Calculated properties

aqueous cleavage of the Si-O bond of Si(OSiH3)2(CH3)-OSiH3 (a cluster model of a low-k organosilicate) by H2O2 (keeping its O-O bond), with 3 extra explicit water molecules and 1 M etchant, via an associative route; B3LYP-D4/C-PCM (remark: this method missed its lab check); Gibbs free energy at 25 °C of the upper point relative to the lower point (points taken from the ωB97M-V barrier) 114.0 kJ mol⁻¹
Al–N bond cleavage in Al(OH)2(H2O)-NHAl(OH)2(H2O) (a cluster model of AlN) by Cl⁻ in aqueous solution, explicit solvation by 3 further H2O, 1 mol dm⁻³ etchant, mechanism in which the metal first coordinates the new ligand; B3LYP-D4/C-PCM (remark: this method missed its lab check; the metal has fewer neighbors than in many solids, so may react far more easily than its film; the metal may hold too few waters; ωB97M-V's barriers on metals are below measured ones; forms with a further bridge, which can be much lower, were left out); Gibbs free energy at 25 °C of the upper point relative to the lower point (points taken from the ωB97M-V barrier) 52.8 kJ mol⁻¹
aqueous cleavage of the Si-N bond of Si(NH2)2-NH in the ring Si(NH2)2NH(SiH2NH) (a cluster model of silicon nitride) by water, 3 additional explicit water molecules, pure water, associative mechanism; B3LYP-D4/C-PCM (remark: this method missed its lab check; ωB97M-V's Si-N barriers are far below those from measured etch rates); Gibbs free energy at 25 °C of the upper point relative to the lower point (points taken from the ωB97M-V barrier) 65.5 kJ mol⁻¹
joint attack of aqueous H3PO4 and H3O⁺ on cluster-modeled low-k organosilicate (Si(CH3)3-OSiH3) with Si-O bond rupture, direct mechanism with no adduct intermediate, 3 additional explicit waters, preformed etchant complex at 1 mol/L; B3LYP-D4/C-PCM (remark: this method missed its lab check); Gibbs free energy at 25 °C of the upper point relative to the lower point (points taken from the ωB97M-V barrier) 91.4 kJ mol⁻¹
aqueous oxidation of the Si-H bond of Si(SiH3)(CH3)(OH)-H (a cluster model of silicon with carbon) by peracetic acid, 3 additional explicit water molecules, 1 M etchant, stepwise oxidation; B3LYP-D4/C-PCM (remark: this method missed its lab check; a lower path may exist); Gibbs free energy at 25 °C of the upper point relative to the lower point (points taken from the ωB97M-V barrier) 102.5 kJ mol⁻¹
water attack on SiF3-H with Si–H bond rupture in aqueous media, 3 additional explicit water molecules, pure water, associative mechanism; B3LYP-D4/C-PCM (remark: this method missed its lab check); Gibbs free energy at 25 °C of the upper point relative to the lower point (points taken from the ωB97M-V barrier) 64.4 kJ mol⁻¹
cleavage of the Si–Br bond in Si(SiH3)3–Br (a cluster model of halogen-etched silicon) by HF in aqueous solution, no further explicit waters, etchant at 1 mol/L, direct path with no adduct; B3LYP-D4/C-PCM (remark: this method missed its lab check); Gibbs free energy at 25 °C of the upper point relative to the lower point (points taken from the ωB97M-V barrier) 149.0 kJ mol⁻¹
the aqueous oxidation of the Ge-Si bond of GeH2(SiH3)-SiH3 (a cluster model of SiGe) by HO2⁻, 2 further explicit waters, etchant at 1 mol/L, multistep oxidation; B3LYP-D4/C-PCM (remark: this method missed its lab check; ωB97M-V's barriers for Ge and SiGe are far above those from measured etch rates); Gibbs free energy at 25 °C of the upper point relative to the lower point (points taken from the ωB97M-V barrier) 56.7 kJ mol⁻¹
H3PO4 attack on a Si(GeH3)(OH)2-GeH3 cluster representing SiGe with Si–Ge bond rupture in aqueous medium, with 3 extra explicit water molecules and 1 M etchant, via an associative route; B3LYP-D4/C-PCM (remark: this method missed its lab check; ωB97M-V's barriers for Ge and SiGe are far above those from measured etch rates); Gibbs free energy at 25 °C of the upper point relative to the lower point (points taken from the ωB97M-V barrier) 77.8 kJ mol⁻¹
the aqueous cleavage of the B-O bond of B(OH)2-OPO(OH)2 (a cluster model of borophosphosilicate glass) by HF, 3 further explicit waters, etchant at 1 mol/L, associative path; B3LYP-D4/C-PCM (remark: this method missed its lab check); Gibbs free energy at 25 °C of the upper point relative to the lower point (points taken from the ωB97M-V barrier) 36.7 kJ mol⁻¹
reaction in which H2O2 keeps its own O–O bond while splitting the Zr–O bond of Zr(OH)3–OSi(OH)3 (a cluster model of zirconium silicate) in water, explicit solvation by 3 further H2O, 1 mol dm⁻³ etchant, mechanism in which the metal first coordinates the new ligand; B3LYP-D4/C-PCM (remark: this method missed its lab check; the metal has fewer neighbors than in many solids, so may react far more easily than its film; the metal may hold too few waters; ωB97M-V's barriers on metals are below measured ones; forms with a further bridge, which can be much lower, were left out); Gibbs free energy at 25 °C of the upper point relative to the lower point (points taken from the ωB97M-V barrier) 21.1 kJ mol⁻¹
the aqueous oxidation of the Ge-Si bond of GeH2(SiH3)-SiH3 (a cluster model of SiGe) by H2O2 with HCl, 3 further explicit waters, etchant at 1 mol/L, its parts already together, one-step oxidation; B3LYP-D4/C-PCM (remark: this method missed its lab check; ωB97M-V's barriers for Ge and SiGe are far above those from measured etch rates); Gibbs free energy at 25 °C of the upper point relative to the lower point (points taken from the ωB97M-V barrier) 120.7 kJ mol⁻¹